Calculated properties

When *AlClI2 → *AlI2 + *Cl on NiAl(100) (Al-terminated) is calculated with r²SCAN+rVV10//rev-vdW-DF2 (remark: the same calculation in rev-vdW-DF2 missed its lab check), the activation energy from the adsorbed reactant is 0.51 eV and the ETS relative to the gas-phase reactant is -2.69 eV.
We ran DD-PBE0 on HSE06 geometries on C on Al's site next to Cl on O's site in alpha-Al2O3 in R-3c (charge +1, spin 1/2, about C1 symmetry) and found that its sum of Al atomic spin populations is 0.04 electrons, its sum of C atomic spin populations is 0.70 electrons, its sum of Cl atomic spin populations is 0.05 electrons and its sum of O atomic spin populations is 0.21 electrons.
We ran HSE06 on Ga on Si's site next to vanadium (V, which isn't a vacancy) on Si's site in 4H-SiC in P63mc (on the hexagonal site of Si and the quasi-cubic site of Si, net spin 0 μB at charge 0 and 1 μB at charge -1) (remark: such energies were too low in their lab check) and found that its vertical photoluminescence energy for electron capture at charge 0 is 1.23 eV, its vertical optical transition energy for electron ionization at q = -1 is 1.95 eV, its classical (Franck-Condon) emission energy for radiative hole capture at charge -1 is 1.19 eV and its vertical valence-band-to-defect transition energy, initial charge 0 is 1.91 eV.
When Sc_Al-N_i in aluminum nitride (AlN) (q = +2, S = 1/2, approximate Cs symmetry) is calculated with PBEsol on HSE06 geometries, the sum of Al atomic spin populations is 0.08 electrons, the sum of N atomic spin populations is 0.89 electrons and the sum of Sc atomic spin populations is 0.03 electrons.
When gaseous SeMeCl (name: chloro(methyl)selenium) is calculated with binary-encounter-Bethe (BEB) theory on G0W0 levels//ωB97X-D3(BJ) (remark: not checked against measurements), the total cross section for ionization by electron impact at 10 eV is 0.254 Å², the total cross section for ionization by electron impact at 12 eV is 0.796 Å², the total cross section for ionization by electron impact at 15 eV is 2.23 Å², the total cross section for ionization by electron impact at 20 eV is 4.90 Å², the total cross section for ionization by electron impact at 30 eV is 8.40 Å² and the total cross section for ionization by electron impact at 50 eV is 10.9 Å².
When the Pt_Ge defect in germanium (Ge) (charge state q = 0) is calculated with PBEsol (partly with r²SCAN force constants) + T-matrix (remark: not checked against measurements; rough, as its electronic state depends on the k-points; the host's gap nearly or wholly closes in this functional; rough, as an atom is too loosely held to be harmonic; the force constants are rough), the lowest resonant phonon-scattering frequency, sharp or broad, from the scattering phase shifts is 0.61 THz.
When the 8-formula-unit perovskite BaZrO3 cell containing 1 Zn in place of Zr and 1 vacant O site (most stable configuration found, cell and ions fully relaxed, Cm symmetry) is calculated with HSE06 on r²SCAN+rVV10 geometries (remark: not checked against measurements; its symmetry isn't settled), the calculated energy band gap is 3.8 eV.
When a missing Si atom near the SiO2/4H-SiC(11-20) interface (on the 4H-SiC side, 3.8 Å from interface 1, site with 4 C nearest neighbors) is calculated with r2SCAN (remark: one site in one model; the same calculation in HSE06 missed its lab check), the effective U for charge state -2 is 0.50 eV and the effective U for charge state -3 is 0.51 eV.
We ran rev-vdW-DF2 on the surface reaction CH3CH(CH3)OH(ad) → CH3CH(CH3)O(ad) + H(ad) on ethylbenzene-modified Ru(0001) (1.3 molecules nm⁻²) (1.59 nm² cell, PhEt: ethylbenzene) (remark: this method missed its lab check on clean surfaces' barriers; any barrier to entering the layer is left out) and found that its ETS relative to the gas-phase reactant is -0.21 eV.
We ran r2SCAN on the V_Al–P complex in platinum dialuminide (PtAl2) in Fm-3m, no. 225 (P adjacent to 4 Pt and 6 Al) and found that its P LVM energy (lowest of 3 modes, fixed host) is 31 meV, its intermediate ħω of the three localized P modes in a rigid host lattice is 31 meV and its highest vibrational mode energy ħω of P (host atoms fixed) is 31 meV.
We ran r²SCAN+rVV10//rev-vdW-DF2 on the surface reaction SiH2I2* → SiH2I* + I* on the (110) face of CsCl-type RuSi with mixed Ru–Si termination and 2.1 preadsorbed C(CH2)3 per nm² (0.97 nm² cell, tmm: trimethylenemethane) (remark: not checked against measurements; the surface itself rearranges; the layer rearranges into a higher form than its reference, and a lower one may exist; it may split as it lands) and found that its reaction energy with each species adsorbed separately is -1.47 eV.
When the dissociation of adsorbed PH3 into adsorbed PH2 and H on the Al/Ru-terminated RuAl(110) surface is calculated with optB88-vdW//rev-vdW-DF2 (remark: not checked against measurements), the reaction energy with each species adsorbed separately is -0.90 eV.
When a C atom (bonded to 2 O and C) of intact adsorbed acetic acid on pristine In0.5Ga0.5As(110) (adsorbed at a surface density of 0.69 × 10¹⁴ per cm²) is calculated with PBEsol ΔSCF on r²SCAN+rVV10 geometries (remark: its lab check passed, but had no case like this; the alloy is an ordered stand-in; less sure, as electrons probably drifted into a level that the hole pulls down), the binding energy Eb of the carbon 1s level with respect to the vacuum level of the surface without adsorbates (calibrated to one measured line) is 293.23 eV.
We ran r2SCAN on a Zn atom (neighbours O at 1.91, 2.07, 2.21 and 2.24 Å; H at 1.68 Å; nearest metal Zn at 2.64 Å; 1.68 Å from the defect) at interstitial H (charge -1; as H on metal; nearest metals Zn at 1.7 Å, Zn at 1.7 Å, Ga at 2.6 Å, Ga at 3.0 Å and Zn at 3.4 Å) in amorphous Ga-Zn oxide (Ga:Zn = 1:1) (remark: such values missed their lab check; a learned potential made the glass; the structure isn't a minimum in HSE06; usually not the lowest form at this charge; the sign means little, as η is near 1) and found that its C_Q (e²qQ/h) of ⁶⁷Zn is -17.6 MHz and its quadrupole asymmetry parameter η is 0.96.
When the homogeneous gas reaction in which IrH3F3 and SiH4 swap ligands to yield IrH4F2 and SiH3F is calculated with PBE0-D3(BJ) on a saddle from the learned potential OrbMol-v2 (remark: not checked against measurements; DFT didn't confirm this saddle; a species has a lower, rearranged form; strong spin-orbit coupling is left out; a species is a high-lying quartet, not what would really form), the transition-state electronic energy relative to the separated reactants (quartet path, step 2 of 2) is -29.4 kJ/mol.
We ran ωB97M-V/SMD//B3LYP-D4 on the aqueous cleavage of the Ge-Si bond of GeH3-SiH3 (a cluster model of SiGe) by HF with H3O⁺ (3 further explicit waters, etchant at 1 mol/L, its parts already together, direct path with no adduct) (remark: this method missed its lab check; ωB97M-V's barriers for Ge and SiGe are far above those from measured etch rates) and found that its gas-phase electronic term ΔE‡_gas of the Gibbs energy of activation at 25 °C is 196.6 kJ/mol, its continuum solvation contribution to the Gibbs energy of activation at 25 °C is -52.7 kJ/mol, its ZPE correction to the activation free energy at 25 °C is -0.6 kJ/mol, its thermal enthalpy term ΔH‡_therm of the Gibbs energy of activation at 25 °C is 1.6 kJ/mol and its entropic barrier −TΔS‡ at 25 °C is 45.7 kJ/mol.
We ran optB86b-vdW on the SnS2 monolayer supported on a polar α-In2Se3-like In2Te3 monolayer (2×2/√3×√3 interface, twist θ = 30°, polar sheet strained to commensurability, its P toward SnS2, contact on its CN = 4 side) (remark: not checked against measurements; rough, as the gap is nearly or fully closed) and found that its valence band edge referenced to the upper vacuum level is -5.394 eV and its CB edge position vs. top vacuum level is -5.469 eV.
When vacancy-assisted platinum migration in niobium disilicide (NbSi2) in P6222, no. 180 (Si-site species + V_Si pair, chemical-potential range cut off by elemental precipitation or spontaneous vacancies, stability against other compounds not imposed) is calculated with RPBE on r²SCAN geometries (remark: the same calculation in r2SCAN missed its lab check; diffusion in real samples may be far faster), the activation energy of diffusion with equilibrium vacancies, Nb-rich is 2.03 eV and the activation energy of diffusion with equilibrium vacancies, Si-rich is 2.82 eV.
When an In atom (bonded to 6 O at 2.07 to 2.64 Å) in amorphous In-Ga-Zn oxide (In:Ga:Zn = 3:1:1) (defect-free, quenched sample 8) is calculated with LAK on r²SCAN geometries (remark: such values missed their lab check, which had only other elements; a learned potential made the glass), the quadrupole coupling constant C_Q of ¹¹⁵In is 212 MHz.
We ran r²SCAN+rVV10 on the etch step *OH + *OH → *O + H2O(g) (H2O forming from OH and a neighbouring OH; once the site has reacted with 2 HCl) on clean (-111)-oriented slab of monoclinic ZrO2 (in-plane supercell area: 1.33 nm2) (remark: not checked against measurements; the initial surface may have a lower form) and found that its Ea is 1.52 eV and its barrier for the reverse step, starting from the adsorbed products is 0.70 eV.
When the reaction Ni(CH2CHCH2)(Cp)* → Ni(Cp)* + CH2CHCH2* on Ni/Si-terminated NiSi(111) precovered with 2.6 N(CH3)2 per nm² (periodic surface cell of 1.16 square nanometres) is calculated with harmonic transition-state theory on RPBE//rev-vdW-DF2 (remark: the layer rearranges into a higher form than its reference, and a lower one may exist; the barrier may be too high, as the path starts above the reactants' lowest state; may be too fast, as any rise to the separated fragments isn't counted; the reactant is unbound in this method, so this means little), the log₁₀ of the forward rate constant kf (s⁻¹) at 200 °C is 5.2, the log₁₀ of the forward rate constant kf (s⁻¹) at 300 °C is 6.6 and the log₁₀ of the forward rate constant kf (s⁻¹) at 400 °C is 7.7.
When an extra oxygen atom in an interstitial position near the boundary between Al2O3 (amorphous) and MoS2 (monolayer) (5.5 Å from interface 1 in a-Al2O3, coordinated by 2 Al and 1 O in the +1 charge state and by 3 Al in the -2 charge state) is calculated with r²SCAN+rVV10 (remark: one site in one model; not converged with the cell's size; its depth differs with its charge; the same calculation in HSE06 missed its lab check), the effective U for charge state -1 is -0.15 eV.
We ran HSE06 on V_O in a-In-Ga-Zn-O (In:Ga:Zn = 10:1:1) (O site with 2 In + 1 Zn neighbours, averaged over 4 sites, EF = CBM, ½O2 reference) (remark: a learned potential made the glass; not checked against measurements) and found that its E_f (q = +2) is 2.12 eV.
When the third transition state in the aqueous cleavage of the Si-O bond of SiF3-OGa(OH)2(H2O) (a cluster model of a silicate of Ga) by water (helped by H3PO4) (3 further explicit waters, etchant at 1 mol/L, associative path; at this point: Si-O breaks and H transfer) is calculated with ωB97M-V/SMD//B3LYP-D4 (remark: the vibrations don't confirm a saddle), the Si-O Wiberg bond order (bond to the leaving group) is 0.20, the IAO charge on the central Si atom is 2.05 e and the net atomic charge of the leaving O from IAO population analysis is -0.81 e.